DFT results

[HSE06] Si, Nb on a lattice site, q = +1, Nb displaced from the lattice site after relaxation (remark: from a small supercell, whose images affect the defect strongly): distance from Nb to Si (the 3 nearest Si among the neighbors of Nb and of its starting site) = 2.45 Å, stretching force constant between Nb and Si (the 3 nearest Si among the neighbors of Nb and of its starting site) = 10.4 eV/Å², distance from Nb to Si (the 4th nearest Si among the neighbors of Nb and of its starting site) = 2.80 Å, stretching force constant between Nb and Si (the 4th nearest Si among the neighbors of Nb and of its starting site) = 2.9 eV/Å², distance from Nb to Si (the 5th to 7th nearest Si among the neighbors of Nb and of its starting site) = 3.12 Å, stretching force constant between Nb and Si (the 5th to 7th nearest Si among the neighbors of Nb and of its starting site) = 0.6 eV/Å²
[transition-state theory on ωB97M-V//r2SCAN+rVV10] a-HfO2 slab with 6.7 surface OH per nm², C6H6 adsorbed, surface cell area 1.19 nm², p = 10 Pa (remark: not checked against measurements; one patch of a glass that a learned potential made): log10 of the equilibrium fractional coverage by the intact molecule, ignoring reactions (250 °C) = -4.3
[r²SCAN] amorphous InGaZnO4 of low density (5.53 g/cm³), In atom (with a share of the trapped electrons; neighbours O at 2.18, 2.18, 2.22, 2.28 and 2.46 Å; nearest metal Zn at 2.89 Å; 3.85 Å from the defect) at interstitial H (charge -1; as a hydroxyl; nearest metals Ga at 2.3 Å, Zn at 2.4 Å, Zn at 2.7 Å, Ga at 2.8 Å and In at 2.9 Å) (remark: such values missed their lab check, which had only other elements; a learned potential made the glass; metals trap two of the electrons, and in HSE06 such forms are almost never as stable as charge +1): quadrupole coupling C_Q of ¹¹⁵In = 202 MHz, field-gradient asymmetry η = 0.15
[LDA] Lu-doped wurtzite AlN with Lu on 8.33% of cation sites, (0001) epitaxial film, biaxial strain of +2%, alloy modelled by one Al44Lu4N48 SQS, spatially uniform P reversal passing through hexagonal BN-like layers (remark: not checked against measurements): switching barrier = 224.8 meV per formula unit, energy of the reversed state relative to the start, with the dopants left in place = 0.2 meV per formula unit, spontaneous polarization (half the charge switched along c) = 118.1 μC/cm²
[r²SCAN] Ta impurity in the coherent twin boundary (Σ3 [1-10](111) symmetric tilt) of FCC Cu, Cu-site substitution, solute areal density 3.01 nm⁻² (remark: the solute's site lies off the boundary plane): shortest Ta-Cu distance = 2.53 Å, Bader charge of the Ta solute = 1.14 e, expansion normal to the boundary, relative to the clean one = 0.14 Å
[scalar-relativistic CCSD(T)] pair of neutral Kr and Bi atoms in vacuum, lowest state found, E(AB) − E(A) − E(B) (remark: not checked against measurements): interaction energy (1 Å apart) = 282.1 eV
[RPBE//rev-vdW-DF2] reaction Ir(EtCp)(cod)* → Ir(cyclo[CCH2CH2CHCHCH2CH2CH])(EtCp)* + H* on Ir(111), cod: 1,5-cyclooctadiene (remark: the reactant is unbound in this method, so this means little): activation barrier from the adsorbed reactant = 1.08 eV
[r2SCAN+rVV10] HO2 adsorbed on α-cristobalite SiO2(101) with 4.9 single silanols per nm², coverage 0.61 per nm², intact: shortest hydrogen bond (O-H···O, from the adsorbate's H to the acceptor) = 1.61 Å, largest change in O-H bond length on adsorption = 0.033 Å, largest change in O-O bond length on adsorption = -0.008 Å
[B2GP-PLYP-D3(BJ)//ωB97X-D3(BJ)] gas-phase dissociative electron attachment e⁻ + ZnCl(OMe) → ZnCl + OCH3⁻ (remark: not checked against measurements): thermochemical threshold energy at 0 K = 1.99 eV
[HSE06] fluorite-type LaH2 (Fm-3m), r2SCAN structure: mean Fermi velocity = 6.75 ×10⁵ m/s
[r²SCAN] beta-Si3N4, Sb dopant on a N site, 3-coordinate N site, mean N–Si bond length 1.74 Å, spin-only moments 1 μB (charge -3) and 0 μB (charge -4) (remark: it has rearranged away from the named sites; one charge is never the lowest (negative U); an unsure charge correction; such values missed their lab check): emission width at 0 K (hole capture at charge -4) = 0.45 eV
[r2SCAN + spin-orbit coupling + Boltzmann transport with a constant mean free path] monoclinic BiRe2O6 (No. 15), structure optimized with r2SCAN, axes chosen so that a > c > b (remark: the same calculation in r2SCAN missed its lab check; so anisotropic that a polycrystal's value can lie far from the mean): ordinary weak-field Hall coefficient at 295 K (negative if electron-like) (averaged over directions) = -3.73 ×10⁻¹⁰ m³/C